{"compound": "gas-phase reaction SiMe3(NHMe) → SiMe3 + NHMe", "method": "a collision-limit estimate on r²SCAN-D4//PBE0-D3(BJ)", "remark": "not checked against measurements", "log10 of an upper bound on the high-pressure rate constant in s⁻¹ (200 °C)": -24.2, "log10 of an upper bound on the high-pressure rate constant in s⁻¹ (300 °C)": -16.7, "log10 of an upper bound on the high-pressure rate constant in s⁻¹ (400 °C)": -11.5}
{"compound": "adlayer of EtCp on Ni-terminated δ-Ni2Si(100) (axes b < a < c)", "system": "1.57 nm² cell", "method": "rev-vdW-DF2", "remark": "not checked against measurements; lies above a mixture of thinner and denser layers in rev-vdW-DF2", "mean formation energy per adsorbate (3.2 per nm², against CH4(g) and H2(g)) [eV]": 6.19}
{"compound": "Hf0.5Zr0.5O2 (Pca2₁) doped with Ti at 6.25% of the cation sublattice", "system": "(111) film at +1% biaxial strain, one quasi-random Hf15Zr15Ti2O64 cell, single domain, axis 1 the long one and 3 along the polarization as counted from fluorite", "method": "DFT (LDA)", "remark": "not checked against measurements", "elastic constant C11 [GPa]": 348, "elastic constant C22 [GPa]": 387, "elastic constant C33 [GPa]": 376, "elastic constant C23 [GPa]": 121, "elastic constant C13 [GPa]": 98, "elastic constant C12 [GPa]": 131}
{"compound": "[Ga(C2O4)(H2O)4]⁺ cation in water", "system": "octahedral, singlet, ligand bound by 2 carboxyl O; ligand, in any protonation state: oxalate", "method": "B3LYP-D4/C-PCM with no outer waters", "highest harmonic wavenumber [cm-1]": 3792}
{"compound": "cyclo[CCCH2CH2CCCH2CH]* → CCH2CH2CCCH2CHC* on Ir(111)", "method": "r²SCAN+rVV10//rev-vdW-DF2", "remark": "the same calculation in rev-vdW-DF2 missed its lab check", "activation barrier from the adsorbed reactant [eV]": 1.01}
{"compound": "intermediate of the gas-phase ligand exchange Al(CH3CH(CH3)O)(CH3)2 + AlCl3 → Al(CH3CH(CH3)O)(CH3)Cl + Al(CH3)Cl2", "system": "singlet, with both the old and the new bonds", "method": "ωB97X-D3(BJ)", "Al-C distance (bond that the reaction breaks) [Å]": 2.16, "Al-C Mayer bond order (bond that the reaction breaks)": 0.53, "Al-Cl distance (bond that the reaction breaks) [Å]": 2.24, "Al-Cl Mayer bond order (bond that the reaction breaks)": 0.73, "Al-Cl distance (bond that the reaction forms) [Å]": 2.30, "Al-Cl Mayer bond order (bond that the reaction forms)": 0.60}
{"compound": "Al(100) + 25.1 O/nm² (adsorbed on the bare surface)", "system": "reaction H2O(g) → O(surface) + H2(g), 1.27 nm² cell", "method": "r²SCAN+rVV10", "remark": "this method missed its lab check; a rebuilt layer, which a real surface needn't reach", "mean reaction energy (from zero up to this coverage) [eV]": -2.76}
{"compound": "gas-phase reaction InMe2(NSi2H6) → InMe2 + NSi2H6", "system": "NSi2H6: disilylamido", "method": "a collision-limit estimate on ωB97M-V//PBE0-D3(BJ)", "remark": "not checked against measurements", "log10 of an upper bound on the high-pressure rate constant in s⁻¹ (200 °C)": -20.0, "log10 of an upper bound on the high-pressure rate constant in s⁻¹ (300 °C)": -13.0, "log10 of an upper bound on the high-pressure rate constant in s⁻¹ (400 °C)": -8.1}
{"compound": "a 3-atom Cu cluster on Ta(110)", "system": "lowest form found, unreacted with the surface", "method": "DFT-PBEsol", "remark": "the same calculation in r2SCAN+rVV10 missed its lab check", "binding energy per atom against isolated adatoms (positive if bound) [eV]": 0.10, "energy to detach one atom as an isolated adatom [eV]": 0.18, "energy per atom relative to the bulk metal [eV]": -0.02, "binding energy per atom against free atoms (positive if bound) [eV]": 4.09}
{"compound": "gas-phase DEA reaction RhF(OH) + e⁻ → Rh(OH) + F⁻", "method": "PBE0-D3(BJ)//ωB97X-D3(BJ)", "remark": "not checked against measurements", "thermochemical threshold energy at 0 K [eV]": 1.14}
{"compound": "hexagonal silicon carbide", "space_group": "P6_3mc", "system": "Li interstitial at SF(4,1) on (0001), 4H polytype, Zhdanov numbers counted towards the Si face, charge +1", "method": "HSE06 on r²SCAN geometries (VASP)", "remark": "not checked against measurements; uncertain by about 0.005 eV from the potential step across the fault", "segregation energy (on the lowest site in or beside the fault, negative if bound, from the side of the polar fault on which the guest's energy is lower) [eV]": 0.009}
{"compound": "pristine (1-102) facet of α-Al2O3", "system": "etch step HBr(g) → Br (on 1 Al) + H (on 1 O) (HBr splitting its H-Br bond, starting over Al and O), 1.22 nm² cell", "method": "HSE06-D3(BJ)//r²SCAN+rVV10", "remark": "not checked against measurements", "reaction energy (from the separated reactants to the product) [eV]": -2.14}